First-principles data

W [Im-3m], step along [010] on the (100) surface, non-reconstructed (301) vicinal slab, 1 ML step height, 4.7 Å terrace width / DFT-PBEsol / reduction in step energy per period due to relaxation 40 meV / excess broken bonds over the flat terrace per repeat unit of the step edge (bond length ≤ 3.28 Å) 1 / step-edge repeat length 3.16 Å / ledge height 1.58 Å